Computed values

CaAl2S3 (C2/m, no. 12)
functional: Meep, on r2SCAN with the gap of HSE06
wire grid polarizer contrast ratio at 193 nm: 35.8 dB
pass-axis transmittance of the wire grid at 193 nm: 23 %